Calculated properties

compound & symmetry & case & functional & remark & result \\
\hline
tetragonal Mg2Ge & P4/nmm, no. 129 & - & LDA & - & average DOS within approximately ±0.4 eV of the Fermi level 0.284 states/eV per atom \\
cubic Y4Se3S & Pm-3m, no. 221 & neutral S_{Se} center, 32-site supercell & r²SCAN & - & average DOS within approximately ±0.4 eV of the Fermi level 0.484 states/eV per atom \\
trigonal PbMn2O6 & P-31m, no. 162 & - & MVS & not the ground state & average DOS within approximately ±0.4 eV of the Fermi level 0.081 states/eV per atom; spin polarization near EF 98.49 %; maximum local spin moment 3.031 μ_B \\
ScCoP & Pnma & neutral Co vacancy, 24-atom cell & HSE06 & - & average DOS within approximately ±0.4 eV of the Fermi level 0.153 states/eV per atom; spin polarization near EF -54.14 %; net spin magnetization integrated over the cell 6.85 μ_B; maximum local spin moment 1.387 μ_B \\
monoclinic Ti5Mo5Ge3Si3 & Cm, no. 8 & - & HSE12s & - & average DOS within approximately ±0.4 eV of the Fermi level 0.406 states/eV per atom \\
Zn2V3MnO8 & C2/m & neutral O vacancy (site 3 of 3), 28-atom cell & HSE06 & - & average DOS within approximately ±0.4 eV of the Fermi level 0.004 states/eV per atom; net spin magnetization integrated over the cell 4 μ_B; maximum local spin moment 3.578 μ_B \\
tetragonal MgSc2In & P4/mmm, no. 123 & - & MS-B86bl & - & average DOS within approximately ±0.4 eV of the Fermi level 0.818 states/eV per atom \\
tetragonal Ag7Cu & I4/mmm, no. 139 & neutral Cu_{i} center, 32-site supercell & WC & - & average DOS within approximately ±0.4 eV of the Fermi level 0.274 states/eV per atom \\
monoclinic PdAgF4 & C2/c, no. 15 & Se_{F} center (2-fold site), 1 of 16 replaced & OFR2 & - & average DOS within approximately ±0.4 eV of the Fermi level 0.294 states/eV per atom \\
trigonal InSnSb & P3m1, no. 156 & Ga_{Sn} center, with 16.7% gallium & PBEsol & - & average DOS within approximately ±0.4 eV of the Fermi level 0.411 states/eV per atom \\
rhombohedral NiAl6 & R-3, no. 148 & neutral Ni_{Al} center, 63-site supercell & r²SCAN & - & average DOS within approximately ±0.4 eV of the Fermi level 0.366 states/eV per atom \\
cubic NbCo4Cu & F-43m, no. 216 & - & vdW-DF & - & average DOS within approximately ±0.4 eV of the Fermi level 1.280 states/eV per atom; spin polarization near EF -47.96 %; maximum local spin moment 0.857 μ_B \\
orthorhombic Ca2AgZn3Sn4 & C222, no. 21 & Ge_{Sn} center (site 3 of 3), 1 of 12 replaced & LDA & - & average DOS within approximately ±0.4 eV of the Fermi level 0.247 states/eV per atom \\
tetragonal CaTi2Ir2 & I4/mmm, no. 139 & neutral Ca_{Ti} center, 25-site supercell & r²SCAN & - & average DOS within approximately ±0.4 eV of the Fermi level 0.661 states/eV per atom \\
trigonal HfZr3Sn2N2 & P3m1, no. 156 & - & HSE06 & doubtful & average DOS within approximately ±0.4 eV of the Fermi level 0.408 states/eV per atom \\
hexagonal Ni6In2BiSb & P-6m2, no. 187 & neutral V_{In} center, 30-site supercell & r2SCAN+SOC & - & average DOS within approximately ±0.4 eV of the Fermi level 0.699 states/eV per atom \\